Formula  System  Method  Remark  ⁹Be nuclear quadrupolar coupling constant C_Q [MHz]
4H-SiC  aluminum–beryllium defect pair (Al_Si–Be_Si), 4H polytype, charge -1, spin 1, on the hexagonal site of Si and the hexagonal site of Si, about C1 symmetry, nucleus: Be with 3 C at 1.78 to 1.90 Å, part of the defect, 2.19 Å from the atom with the most spin  DD-PBE0 on HSE06 geometries  the ground state is unsure; the sign means little, as η is near 1  -1.22